At the LDA level, CdI2-type PdTe2 shows a density of states within about 0.2 eV of the Fermi level of 0.481 states/eV per atom and a mean Fermi velocity of 6.857 10⁵ m/s.